*CH2CCH + *O → *CH2CC + *OH on Ir(211) by r2SCAN+rVV10//rev-vdW-DF2 (remark: the same calculation in rev-vdW-DF2 missed its lab check) => ETS − EIS, with the reactants adsorbed separately as the initial state 1.94 eV
*H2O + *Cl → *HCl + *OH on Co(0001) by rev-vdW-DF2 (remark: this method missed its lab check) => ETS − EIS, with the reactants adsorbed separately as the initial state 1.22 eV
*CH2C(CH)C(CH2)O + *O → *CH2C(C)C(CH2)O + *OH on Ru(10-11) by rev-vdW-DF2 (remark: this method missed its lab check) => ETS − EIS, with the reactants adsorbed separately as the initial state 1.47 eV
step H2* + F* → HF* + H* on the (110) facet of Mo by rev-vdW-DF2 (remark: this method missed its lab check; probably too high; only an estimate, as no saddle converged) => ETS − EIS, with the reactants adsorbed separately as the initial state 0.72 eV
MoO(NH2)Cl4* + H* → MoO(NH2)Cl3* + HCl* on the Mo/N-terminated β-Mo2N(001) surface by rev-vdW-DF2 (remark: this method missed its lab check; a much lower path may exist; only an estimate, as no saddle converged) => ETS − EIS, with the reactants adsorbed separately as the initial state 1.24 eV
elementary step TiCl4* + H* → TiCl3* + HCl* on N/Ti-terminated TiN(100) by RPBE//rev-vdW-DF2 (remark: the saddle is only one stage's, and another may be higher; freeing the products takes more than this barrier; DFT didn't follow the whole path; a reactant or product has no intact minimum) => ETS − EIS, with the reactants adsorbed separately as the initial state 1.82 eV
*HCOOH + *F → *HCOO + *HF on W(110) by RPBE//rev-vdW-DF2 (remark: the top lies below the separated reactants or products) => ETS − EIS, with the reactants adsorbed separately as the initial state 0.39 eV
Si2H6* + Cl* → SiH3SiH2* + HCl* on Si-terminated C54-TiSi2(111) by RPBE//rev-vdW-DF2 (remark: only an estimate, as no saddle converged) => ETS − EIS, with the reactants adsorbed separately as the initial state 1.15 eV
step in which surface-bound Al(CH3CH(CH2)CH3)3 and NiCl2 react to leave Al(CH3CH(CH2)CH3)3Cl and NiCl bound to the (110) face of NiAl terminated by aluminum and nickel by rev-vdW-DF2 (remark: this method missed its lab check; DFT didn't follow the whole path) => ETS − EIS, with the reactants adsorbed separately as the initial state 0.75 eV
surface reaction AlH(CH3)2Br* + TaBr4* ⟶ Al(CH3)2Br* + TaHBr4* on the Al-terminated Al3Ta(110) slab by optB88-vdW//rev-vdW-DF2 (remark: the same calculation in rev-vdW-DF2 missed its lab check; close to its periodic image, so may depend on the cell's size; the barrier may be too low, as DFT didn't follow the whole path; a much lower path may exist) => ETS − EIS, with the reactants adsorbed separately as the initial state 2.26 eV
the reaction TiCpCl2* + AlH3Cl* → TiHCpCl2* + AlH2Cl* on Al-terminated γ-TiAl(110) by optB88-vdW//rev-vdW-DF2 (remark: the same calculation in rev-vdW-DF2 missed its lab check; a bond is so stretched that an adsorbate may be little more than its pieces; the barrier may be far too high, as the path may not begin at the reactant's lowest pose; further bonds break past the saddle) => ETS − EIS, with the reactants adsorbed separately as the initial state 0.38 eV
reaction of adsorbed NH3 with adsorbed Cl to form adsorbed NH2 and HCl on the N-terminated (10-11) surface of ε-TaN by r2SCAN+rVV10//rev-vdW-DF2 (remark: the same calculation in rev-vdW-DF2 missed its lab check; freeing the products takes more than this barrier; only an estimate, as no saddle converged; a reactant or product has no intact minimum) => ETS − EIS, with the reactants adsorbed separately as the initial state 2.14 eV
*CH3CH(CH3)NCHCNC(CH2)CH3 + *O → *CH3CH(CH3)NCHCNC(CH2)CH2 + *OH on Ni(111) by optB88-vdW//rev-vdW-DF2 (remark: the same calculation in rev-vdW-DF2 missed its lab check; the barrier may be too low, as DFT didn't follow the whole path) => ETS − EIS, with the reactants adsorbed separately as the initial state 1.22 eV
reaction of adsorbed H2O with adsorbed Cl to give adsorbed HCl and OH on the Si-terminated hexagonal MoSi2(10-11) surface by optB88-vdW//rev-vdW-DF2 (remark: the same calculation in rev-vdW-DF2 missed its lab check) => ETS − EIS, with the reactants adsorbed separately as the initial state 0.44 eV
*Rh(C2H5)Cl2 + *H → *RhCl2 + *C2H6 on Rh(111) by rev-vdW-DF2 (remark: this method missed its lab check) => ETS − EIS, with the reactants adsorbed separately as the initial state 0.77 eV
surface reaction H2O(ads) + O(ads) → 2 OH(ads) on Si-terminated Mo5Si3(110) by r2SCAN+rVV10//rev-vdW-DF2 (remark: the same calculation in rev-vdW-DF2 missed its lab check) => ETS − EIS, with the reactants adsorbed separately as the initial state 0.48 eV
H2(ads) + F(ads) → HF(ads) + H(ads) on Si-terminated Mo3Si(110) by RPBE//rev-vdW-DF2 => ETS − EIS, with the reactants adsorbed separately as the initial state 1.28 eV
the reaction Ta(N(CH3)2)2* + H* → Ta(N(CH3)2)* + HN(CH3)2* on Si-terminated TaSi2(10-12) by r2SCAN+rVV10//rev-vdW-DF2 (remark: the same calculation in rev-vdW-DF2 missed its lab check) => ETS − EIS, with the reactants adsorbed separately as the initial state 1.38 eV
*CH3CH(CH3)NC(CH3)N + *O → *CH3C(CH3)NC(CH3)N + *OH on Cu(111) by r2SCAN+rVV10//rev-vdW-DF2 (remark: the same calculation in rev-vdW-DF2 missed its lab check) => ETS − EIS, with the reactants adsorbed separately as the initial state 1.07 eV
reaction ScCp2Cl* + Al(N(CH3)2)2* → ScCp2* + Al(N(CH3)2)2Cl* on Al/Sc-terminated Al3Sc(111) by optB88-vdW//rev-vdW-DF2 (remark: the same calculation in rev-vdW-DF2 missed its lab check) => ETS − EIS, with the reactants adsorbed separately as the initial state 0.50 eV